Calculated properties

ZrNiCuAl (P-6m2)
functional: r2SCAN meta-GGA
volume: 14.9 Å³ per atom

MgTiRuIr (Imm2)
functional: HSE06 hybrid DFT
volume: 14.4 Å³ per atom

Sr2K2AsPO8 (Amm2)
functional: r2SCAN meta-GGA
volume: 15.7 Å³ per atom

ordered YTe0.75Se1.25 (Fmm2)
functional: DFT-LDA
volume: 23.9 Å³ per atom